First-principles data

ordered Si₁.₅Ge₀.₅C (P3m1) | MACE-MPA-0 (machine-learned potential) | ΔHf: 0.04 eV per atom
Fe₂Co₃Ni₃ intermetallic (Pmmm) | GGA-PBEsol | ΔHf: -0.04 eV per atom
Cs₄V₂Ga₇ intermetallic (R3̄m) | GGA-PBE | ΔHf: 0.25 eV per atom
PbO (lead(II) oxide) (Fm3̄m) | r2SCAN+rVV10 (remark: doubtful: it includes the strain energy of another functional's geometry) | ΔHf: -1.16 eV per atom; vs measured: PbO (red, P4/nmm): formation enthalpy -218.9 kJ/mol (298 K)
tin bismuth tantalum oxide (Sn₂BiTaO₆) (Amm2) | WC (remark: doubtful: it includes the strain energy of another functional's geometry) | ΔHf: -1.70 eV per atom
molybdenum cobalt nickel silicide (MoCoNiSi₆) (I4mm) | MACE-MPA-0 (machine-learned potential) | ΔHf: -0.27 eV per atom
molybdenum zirconium vanadium silicide (MoZrV₂Si₄) (Pmm2) | r²SCAN | ΔHf: -0.25 eV per atom
lead titanium tin oxide (Pb₂TiSnO₆) (P4mm) | GGA-PBEsol | ΔHf: -1.94 eV per atom
cobalt tin hydride (CoSnH₃) (Cmcm) | WC (remark: doubtful: it includes the strain energy of another functional's geometry) | ΔHf: 0.14 eV per atom
Ta₅TiC₃Si₃ (Cm) | SCAN (remark: doubtful: it includes the strain energy of another functional's geometry) | ΔHf: -0.38 eV per atom
HfGeO₄ (hafnium germanate) (C2/m) | SevenNet-0 (machine-learned potential) | ΔHf: -2.57 eV per atom
W₆NiZn intermetallic (Pm3̄) | GGA-PBEsol | ΔHf: 0.16 eV per atom
barium calcium arsenide (BaCa₂As₂) (P3̄m1) | PET-OMat-S (machine-learned potential) | ΔHf: -1.17 eV per atom
lithium iron fluoride (LiFe₃F₇) (C2/c) | PBE+U | ΔHf: -2.60 eV per atom
Sn₄PbSTe₄ (R3m) | r²SCAN (remark: doubtful: it includes the strain energy of another functional's geometry) | ΔHf: -0.34 eV per atom
zirconium niobium molybdenum nitride (ZrNb₂Mo₃N₆) (P3m1) | PET-OMAD-S (machine-learned potential) | ΔHf: -0.93 eV per atom